Computed values

MgBrAt in C2/m, sheet, 1 layer by DFT (LDA) => ionization potential (IP) 6.33 eV
Rb2CdF4 in I4/mmm, No. 139, (001)-oriented surface, thickness t = 6.9 Å by LDA+SOC => ionization potential (IP) 5.80 eV
HNiOCl in P63mc, (11-20) surface, 8.3 Å film by r2SCAN+rVV10 => ionization potential (IP) 6.70 eV
AcZnPO in P4/nmm, No. 129, (100)-oriented surface, thickness t = 6.1 Å by mBEEF => ionization potential (IP) 4.03 eV